## Rb2SeS4 in C2, pair: S Se
a learned potential results
cost of the cheapest exchange of two atoms by a learned potential, in cells that it relaxed and DFT didn't: -0.08 eV
height of the lowest other order in the smallest cells, or in any if it lies clearly below the crystal, by a learned potential, in cells that it relaxed and DFT didn't: -4 meV per atom

## CaLa2Ga6 in P6/mmm
r2SCAN meta-GGA results
net magnetic moment: 0.00 μB per atom

## KH4B5C2O8 in Pma2
r2SCAN meta-GGA results
net magnetic moment: 0.00 μB per atom

## GaAlO3 in P2/c, monoclinic, (001) slab
r2SCAN meta-GGA results
surface energy: 1.70 J/m²

## Ta2RuAu in I4/mmm, tetragonal
r2SCAN meta-GGA results
volume: 16.3 Å³ per atom

## 8H-ZnS, Va_S center
the study of a defect in DD-RSH-CAM (with r²SCAN's lattice and size correction) results
defect's acceptor level by DD-RSH-CAM, above the valence-band top: 3.59 eV
defect's deepest level by DD-RSH-CAM, from the nearer band edge: 1.89 eV
anion vacancy's donor level below the conduction-band bottom, by DD-RSH-CAM: 2.21 eV

## BaHfP2 in P4/nmm, tetragonal
r2SCAN meta-GGA results
volume: 28.3 Å³ per atom

## Ag7CuP8N16 in P-4, (100) surface
r2SCAN meta-GGA results
surface energy: 1.50 J/m²